compound; system; theory; remark; result
OH-terminated α-cristobalite SiO2(101) with 4.9 single Si-OH groups per nm²; "band of the Si-O stretch of OH bonded to Si (mixed with the bend of OH bonded to Si; motion of the slab's own bonds; 7 modes per cell) at the reacting site before the step O-H* + Si(nPr)(OMe)3 → O-Si(OMe)3* + C3H8, slab model with a cell area of 1.6 nm²"; rev-vdW-DF2; -; d_avg of the bonds involved in the stretching mode 1.645 Å
Ru(0001) (clean); band of the antisymmetric C-H stretch of CH3 bonded to three Ru (2 modes per cell) at the reacting site after the step OMe* → O* + CH3* (earlier: OMe is adsorbed alone), slab model with a cell area of 1.0 nm²; DFT (PBEsol); the product may have lower forms; d_avg of the bonds involved in the stretching mode 1.133 Å
bare Co(0001); band of the C-H stretch of CH bonded to two C and two Co (one mode per cell) at the reacting site after the step aniline → NHPh* + H* (aniline dissociates at a bond to H), 0.8 nm² cell; rev-vdW-DF2; the product may have lower forms; d_avg of the bonds involved in the stretching mode 1.109 Å
Ir(111) (clean); "band of the C-C stretch of CH bonded to two C and Pt (mixed with the bend of CH bonded to two C and Pt; bend of CH bonded to two C, Ir and Pt; the highest in wavenumber of 3 such; one mode per cell) at the reacting site after the step Pt(MeCp)Me3 → C9H15Pt* + H* (Pt(MeCp)Me3 dissociates at a C-H bond of the ring's methyl), slab model with a cell area of 1.0 nm²"; rev-vdW-DF2; the product may have lower forms; d_avg of the bonds involved in the stretching mode 1.413 Å
otherwise H-terminated Si(110); band of the antisymmetric Ga-C stretch of CH3 bonded to Ga (one mode per cell) at the reacting site after the step Ga(CH3)3(g) → Ga(CH3)2* + CH3* (at two bonded surface atoms (bare Si and bare Si)), slab model with a cell area of 1.3 nm²; rev-vdW-DF2; the product may have lower forms; d_avg of the bonds involved in the stretching mode 1.982 Å
AlN(10-10) slab with a single H adsorbed on every top-layer N and a single NH2 on every top-layer Al; band of the symmetric N-H stretch of NH2 bonded to Al and Hf (one mode per cell) at the reacting site before the step N-H* + N-Hf(NH2)3* → (N)2Hf(NH2)2* + NH3 (earlier: HfCl4 binds at N-H and loses Cl as HCl, then NH3 replaces the grafted group's Cl with NH2, releasing HCl (three times)), slab model with a cell area of 0.9 nm²; r2SCAN+rVV10; -; "d_avg of the bonds involved in the stretching mode 1.019 Å; Cartesian IFC between the bonded atoms in the bond direction 39.3 eV/Å²"
hydroxylated m-HfO2(001) with 7.6 bridging OH/nm²; "band of the antisymmetric Hf-O stretch of O bonded to three Hf (mixed with the skeletal bend at Hf bonded to six O; skeletal bend at Hf bonded to seven O; the higher in wavenumber of 2 such; one mode per cell) at the reacting site before the step O-H* + O-HfCl3* → (O)2HfCl2* + HCl (earlier: HfCl4 binds at O-H and loses Cl as HCl; one surface proton had also moved), slab model with a cell area of 1.1 nm²"; rev-vdW-DF2; -; d_avg of the bonds involved in the stretching mode 2.108 Å
Cu(110) (clean); "band of the antisymmetric Si-C stretch of CH3 bonded to Si (mixed with the rock of CH3 bonded to Si; one mode per cell) at the reacting site after the step SiMe3(NMe2) → SiMe3* + NMe2*, slab model with a cell area of 1.1 nm²"; DFT (PBEsol); the product may have lower forms; d_avg of the bonds involved in the stretching mode 1.895 Å
InGaZnO4 (amorphous, surface OH: 6.9 nm⁻²); band of the O-H stretch of hydrogen-bonded OH bonded to Al and In (one mode per cell) at the reacting site before the step O-H* + O-AlCl2* → (O)2AlCl* + HCl (earlier: AlCl3 monomer binds at O-H and loses Cl as HCl), slab model with a cell area of 1.2 nm²; r2SCAN+rVV10; "one small patch, and a learned potential made the glass; other bonds also changed, which the equation doesn't show"; "d_avg of the bonds involved in the stretching mode 0.999 Å; Cartesian IFC between the bonded atoms in the bond direction 32.6 eV/Å²; H···O hydrogen bond distance 1.63 Å"
2×1 reconstruction of clean Si0.25Ge0.75(001); band of the symmetric As-H stretch of AsH2 bonded to Si (one mode per cell) at the reacting site after the step AsH3(g) → AsH2* + H* (at the two atoms of one dimer (bare Si and bare Si)), slab model with a cell area of 2.5 nm²; rev-vdW-DF2; the product may have lower forms; d_avg of the bonds involved in the stretching mode 1.541 Å
bare GaN(10-10); "band of the antisymmetric N-C stretch of CH3 bonded to N (mixed with the rock of CH3 bonded to N; the higher in wavenumber of 2 such; 2 modes per cell) at the reacting site after the step Hf(NMe2)4 → Hf(NMe2)3* + NMe2*, 1.0 nm² cell"; rev-vdW-DF2; the product may have lower forms; d_avg of the bonds involved in the stretching mode 1.473 Å
β-Si3N4(0001) covered with NH2 (6.0 nm⁻²) and NH (6.0 nm⁻²); "band of the symmetric Ru-C stretch of CH bonded to two C and Ru (mixed with the skeletal bend at Ru bonded to five C and N; one mode per cell) at the reacting site after the step N-H* + Ru(EtCp)(dmpd) → N-Ru(EtCp)* + Hdmpd (dmpd = 2,4-dimethylpentadienyl), slab model with a cell area of 1.5 nm²"; rev-vdW-DF2; the product may have lower forms; d_avg of the bonds involved in the stretching mode 2.161 Å